Q: What does r2SCAN give for tetragonal Mg4Ag3In (space group P4/mmm, no. 123)?
A: The spectral reflectance R(λ) at 450 nm is 83 %, the spectral reflectance R(λ) at 550 nm is 82 %, the spectral reflectance R(λ) at 633 nm is 82 % and the spectral reflectance R(λ) at 650 nm is 82 %.

Task: estimate the r2SCAN result for Ca2MgAu3Zn4 (space group P-4m2).
Answer: spectral reflectance R(λ) at 450 nm 67 %, spectral reflectance R(λ) at 550 nm 75 %, spectral reflectance R(λ) at 633 nm 79 % and spectral reflectance R(λ) at 650 nm 78 %

Q: What does r2SCAN give for hexagonal CaPd2Zn9 (space group P6/mmm, no. 191)?
A: The spectral reflectance R(λ) at 450 nm is 55 %, the spectral reflectance R(λ) at 550 nm is 65 %, the spectral reflectance R(λ) at 633 nm is 69 % and the spectral reflectance R(λ) at 650 nm is 71 %.

Task: estimate the r2SCAN+rVV10 result for cubic La3Sb (space group Pm-3m, no. 221).
Answer: spectral reflectance R(λ) at 450 nm 39 %, spectral reflectance R(λ) at 550 nm 63 %, spectral reflectance R(λ) at 633 nm 69 % and spectral reflectance R(λ) at 650 nm 68 %

Task: estimate the r2SCAN result for hexagonal FeCoSi (space group P-62m, no. 189).
Answer: spectral reflectance R(λ) at 450 nm 48 %, spectral reflectance R(λ) at 550 nm 55 %, spectral reflectance R(λ) at 633 nm 55 % and spectral reflectance R(λ) at 650 nm 55 %

Task: estimate the r2SCAN result for orthorhombic Ca3MgCu3 (space group Cmcm, no. 63).
Answer: spectral reflectance R(λ) at 450 nm 62 %, spectral reflectance R(λ) at 550 nm 78 %, spectral reflectance R(λ) at 633 nm 78 % and spectral reflectance R(λ) at 650 nm 78 %

Task: estimate the r2SCAN result for PtZnAl4 (space group I41/amd).
Answer: spectral reflectance R(λ) at 450 nm 49 %, spectral reflectance R(λ) at 550 nm 34 %, spectral reflectance R(λ) at 633 nm 43 % and spectral reflectance R(λ) at 650 nm 48 %

Task: estimate the r2SCAN result for tetragonal Nb4GaB (space group P4/mcc, no. 124).
Answer: spectral reflectance R(λ) at 450 nm 55 %, spectral reflectance R(λ) at 550 nm 58 %, spectral reflectance R(λ) at 633 nm 60 % and spectral reflectance R(λ) at 650 nm 60 %

Task: estimate the r2SCAN+rVV10 result for hexagonal SnNbTe2 (space group P-6m2, no. 187).
Answer: spectral reflectance R(λ) at 450 nm 42 %, spectral reflectance R(λ) at 550 nm 42 %, spectral reflectance R(λ) at 633 nm 47 % and spectral reflectance R(λ) at 650 nm 48 %

Task: estimate the r2SCAN result for monoclinic Mg2GaGe (space group P2_1/m, no. 11).
Answer: spectral reflectance R(λ) at 450 nm 63 %, spectral reflectance R(λ) at 550 nm 54 %, spectral reflectance R(λ) at 633 nm 47 % and spectral reflectance R(λ) at 650 nm 46 %

Task: estimate the r2SCAN result for monoclinic Y2Ga3Al (space group Cm, no. 8).
Answer: spectral reflectance R(λ) at 450 nm 55 %, spectral reflectance R(λ) at 550 nm 52 %, spectral reflectance R(λ) at 633 nm 49 % and spectral reflectance R(λ) at 650 nm 50 %

Task: estimate the r2SCAN result for monoclinic Pd6CuSb (space group C2/m, no. 12).
Answer: spectral reflectance R(λ) at 450 nm 57 %, spectral reflectance R(λ) at 550 nm 61 %, spectral reflectance R(λ) at 633 nm 64 % and spectral reflectance R(λ) at 650 nm 65 %

Task: estimate the r2SCAN result for tetragonal ScMgIrPt (space group P4mm, no. 99).
Answer: spectral reflectance R(λ) at 450 nm 48 %, spectral reflectance R(λ) at 550 nm 62 %, spectral reflectance R(λ) at 633 nm 68 % and spectral reflectance R(λ) at 650 nm 69 %

Task: estimate the r2SCAN result for tetragonal La5Ru2Bi (space group I4/mcm, no. 140).
Answer: spectral reflectance R(λ) at 450 nm 47 %, spectral reflectance R(λ) at 550 nm 51 %, spectral reflectance R(λ) at 633 nm 50 % and spectral reflectance R(λ) at 650 nm 50 %

Task: estimate the r2SCAN result for orthorhombic HfTiB4 (space group Immm, no. 71).
Answer: spectral reflectance R(λ) at 450 nm 49 %, spectral reflectance R(λ) at 550 nm 53 %, spectral reflectance R(λ) at 633 nm 55 % and spectral reflectance R(λ) at 650 nm 55 %

Q: What does r2SCAN give for Ni2Si (space group Pmmn)?
A: The spectral reflectance R(λ) at 450 nm is 46 %, the spectral reflectance R(λ) at 550 nm is 55 %, the spectral reflectance R(λ) at 633 nm is 56 % and the spectral reflectance R(λ) at 650 nm is 57 %.

Task: estimate the r2SCAN result for Sc3NiCu2Al3 (space group P-62m).
Answer: spectral reflectance R(λ) at 450 nm 53 %, spectral reflectance R(λ) at 550 nm 57 %, spectral reflectance R(λ) at 633 nm 55 % and spectral reflectance R(λ) at 650 nm 55 %

Task: estimate the r2SCAN result for tetragonal Y2Pd4CuGa3 (space group P-4m2, no. 115).
Answer: spectral reflectance R(λ) at 450 nm 43 %, spectral reflectance R(λ) at 550 nm 59 %, spectral reflectance R(λ) at 633 nm 69 % and spectral reflectance R(λ) at 650 nm 69 %

Task: estimate the r2SCAN result for monoclinic VW4Al (space group C2/m, no. 12).
Answer: spectral reflectance R(λ) at 450 nm 53 %, spectral reflectance R(λ) at 550 nm 54 %, spectral reflectance R(λ) at 633 nm 56 % and spectral reflectance R(λ) at 650 nm 56 %

Q: What does r2SCAN give for cubic LaYIr4 (space group F-43m, no. 216)?
A: The spectral reflectance R(λ) at 450 nm is 59 %, the spectral reflectance R(λ) at 550 nm is 62 %, the spectral reflectance R(λ) at 633 nm is 70 % and the spectral reflectance R(λ) at 650 nm is 70 %.

Task: estimate the r2SCAN result for Ni3Ge2S2 (space group R-3m).
Answer: spectral reflectance R(λ) at 450 nm 47 %, spectral reflectance R(λ) at 550 nm 50 %, spectral reflectance R(λ) at 633 nm 52 % and spectral reflectance R(λ) at 650 nm 52 %

Q: What does r2SCAN give for Zr2Zn16Ga (space group R3m)?
A: The spectral reflectance R(λ) at 450 nm is 57 %, the spectral reflectance R(λ) at 550 nm is 55 %, the spectral reflectance R(λ) at 633 nm is 56 % and the spectral reflectance R(λ) at 650 nm is 56 %.

Task: estimate the r2SCAN result for hexagonal Zr5AgBi3 (space group P6_3/mcm, no. 193).
Answer: spectral reflectance R(λ) at 450 nm 45 %, spectral reflectance R(λ) at 550 nm 48 %, spectral reflectance R(λ) at 633 nm 51 % and spectral reflectance R(λ) at 650 nm 51 %

Q: What does r2SCAN give for tetragonal LaPd2Si2 (space group I4/mmm, no. 139)?
A: The spectral reflectance R(λ) at 450 nm is 39 %, the spectral reflectance R(λ) at 550 nm is 44 %, the spectral reflectance R(λ) at 633 nm is 51 % and the spectral reflectance R(λ) at 650 nm is 54 %.